Simulation summary

compound, case, theory, remark, quadrupole coupling C_Q of ¹¹⁵In [MHz]
amorphous InGaZnO4 of low density (4.75 g/cm³), "In atom (bonded to 5 O; 3.86 Å from the defect) at an O vacancy (charge +2; the missing O was bonded to 2 In and 1 Ga; nearest metals In at 1.9 Å, In at 2.5 Å, Ga at 2.7 Å, Ga at 3.4 Å and In at 3.8 Å)", LAK on r²SCAN geometries, "such values missed their lab check, which had only other elements; a learned potential made the glass", -205